Computed values

[B3LYP-D4/C-PCM] first transition state in the aqueous cleavage of the Si-Si bond of SiF3-SiH2PH2 (a cluster model of phosphorus-doped silicon) by water, 3 further explicit waters, in pure water, associative path; at this point: Si-O forms and H transfer: distance between the central Si and the leaving Si = 2.345 Å, abs(ν_imag) = 197 cm^-1, r(Si–O, forming) = 2.270 Å, ∠(incoming group···central atom–leaving group) = 177 °
[B3LYP-D4/C-PCM] second transition state (TS2) of Si–Si bond oxidation by the HO2⁻ anion in water, Si(SiH3)(OH)2–SiH3 cluster model of Si, 1 further explicit water, etchant at 1 mol/L, multistep oxidation; at this point: Si-O forms, Si-Si breaks, O-O breaks and H transfer: distance between the central Si and the leaving Si = 2.476 Å, abs(ν_imag) = 402 cm^-1
[B3LYP-D4/C-PCM] second transition state in the aqueous cleavage of the Si-Si bond of SiH(OH)-Si on an edge of a ten-atom cage cut from silicon and capped with H, as on a (100) face (a cluster model of silicon) by HF with H3O⁺, 3 further explicit waters, etchant at 1 mol/L, its parts already together, associative path; at this point: Si-Si breaks and 2 H transfers: distance between the central Si and the leaving Si = 3.496 Å, abs(ν_imag) = 56 cm^-1
[B3LYP-D4/C-PCM] fourth transition state in the aqueous cleavage of the Si-Si bond of Si(SiH3)(OH)2-SiH3 (a cluster model of silicon) by HF2⁻, 4 further explicit waters, etchant at 1 mol/L, associative path; at this point: 3 H transfers: distance between the central Si and the leaving Si = 4.003 Å, abs(ν_imag) = 764 cm^-1
[B3LYP-D4/C-PCM] third transition state in the aqueous cleavage of the Si-Si bond of SiF3-SiH2OH (a cluster model of silicon) by water, 3 further explicit waters, in pure water, associative path; at this point: 2 H transfers: distance between the central Si and the leaving Si = 4.061 Å, abs(ν_imag) = 284 cm^-1
[B3LYP-D4/C-PCM] the intermediate in the aqueous cleavage of the Si-Si bond of Si(SiH3)3-SiH3 (a cluster model of silicon) by acid hydrolysis with H3O⁺, 3 further explicit waters, etchant at 1 mol/L, dissociative path; at this point: with the bond broken and nothing in its place: distance between the central Si and the leaving Si = 2.975 Å
[B3LYP-D4/C-PCM] the intermediate in the aqueous oxidation of the Si-Si bond of Si(SiH3)F2-SiH3 (a cluster model of silicon) by H2O2, 6 further explicit waters, etchant at 1 mol/L, multistep oxidation; at this point: adduct: distance between the central Si and the leaving Si = 2.366 Å, internuclear separation R(Si–O) of the new bond = 1.841 Å, ∠(new ligand–central atom–leaving group) = 87 °
[B3LYP-D4/C-PCM] second intermediate in the aqueous oxidation of the Si-Si bond of Si(OH)3-Si(SiH3)3 (a cluster model of silicon) by peracetic acid, 3 further explicit waters, etchant at 1 mol/L, multistep oxidation; at this point: adduct: distance between the central Si and the leaving Si = 2.366 Å
[B3LYP-D4/C-PCM] the third intermediate in the aqueous cleavage of the Si-Si bond of SiH(NH2)2-SiH3 (a cluster model of silicon-rich nitride) by HF, 3 further explicit waters, etchant at 1 mol/L, associative path; at this point: adduct: distance between the central Si and the leaving Si = 2.416 Å
[B3LYP-D4/C-PCM] intermediate in aqueous H2SO5 oxidation of the Si-Si bond of SiH2(OH)-SiH3, a silicon cluster model, 3 further explicit waters, etchant at 1 mol/L, its parts already together, multistep oxidation; at this point: adduct: distance between the central Si and the leaving Si = 2.349 Å
[B3LYP-D4/C-PCM] the second intermediate in the aqueous cleavage of the Si-Si bond of SiH2(SiH3)-SiH3 (a cluster model of silicon) by OH⁻, 4 further explicit waters, etchant at 1 mol/L, associative path; at this point: with the bond broken and a new group on the center: distance between the central Si and the leaving Si = 4.102 Å, internuclear separation R(Si–O) of the new bond = 1.662 Å, ∠(new ligand–central atom–leaving group) = 48 °
[B3LYP-D4/C-PCM] the first transition state in the aqueous cleavage of the Si-Si bond of SiH(OH)-SiH2 in the ring SiH(OH)(SiH2)5 (a cluster model of amorphous silicon) by HF2⁻, 3 further explicit waters, etchant at 1 mol/L, associative path; at this point: Si-F forms and 2 H transfers: distance between the central Si and the leaving Si = 2.351 Å, abs(ν_imag) = 201 cm^-1, r(Si–F, forming) = 2.496 Å, ∠(incoming group···central atom–leaving group) = 80 °
[B3LYP-D4/C-PCM] second intermediate in the aqueous cleavage of the Si-Si bond of Si(OH)3-SiH(SiH3)2 (a cluster model of silicon) by water, 3 further explicit waters, in pure water, associative path; at this point: with the bond broken and a new group on the center: distance between the central Si and the leaving Si = 4.307 Å
[B3LYP-D4/C-PCM] intermediate in the aqueous cleavage of the Si-Si bond of SiH2-Si on an edge of a ten-atom cage cut from silicon and capped with H, as on a (100) face (a cluster model of silicon) by water (helped by NH3), 3 further explicit waters, etchant at 1 mol/L, direct path with no adduct; at this point: with the bond broken and a new group on the center: distance between the central Si and the leaving Si = 4.196 Å, internuclear separation R(Si–O) of the new bond = 1.672 Å, ∠(new ligand–central atom–leaving group) = 44 °
[B3LYP-D4/C-PCM] second transition state in the aqueous cleavage of the Si-Si bond of SiH(SiH3)(OH)-SiH3 (a cluster model of silicon) by NH2O⁻, 3 further explicit waters, etchant at 1 mol/L, associative path; at this point: Si-Si breaks: distance between the central Si and the leaving Si = 3.366 Å, abs(ν_imag) = 55 cm^-1
[B3LYP-D4/C-PCM] first transition state in the aqueous oxidation of the Si-Si bond of SiHF-Si on an edge of a ten-atom cage cut from silicon and capped with H, as on a (100) face (a cluster model of silicon) by peracetic acid with HF, 3 further explicit waters, etchant at 1 mol/L, its parts already together, multistep oxidation; at this point: Si-O forms and H transfer: distance between the central Si and the leaving Si = 2.350 Å, abs(ν_imag) = 252 cm^-1, r(Si–O, forming) = 2.306 Å, ∠(incoming group···central atom–leaving group) = 86 °